Within HSE06 on r2SCAN+rVV10 geometries, cerium-doped HfO2, antipolar orthorhombic phase (Pbca), dopant concentration 12.5% of cation sites (clamped to the polar phase's (111) plane at -2% biaxial strain, in its own lowest orientation, one quasi-random Hf28Ce4O64 cell) (remark: not checked against measurements) is found to have an offset of the highest occupied level from that of the polar Pca2_1 film, aligned at the anions of -0.12 eV and a conduction-band offset relative to the polar Pca21 film (anion-aligned) of -0.02 eV.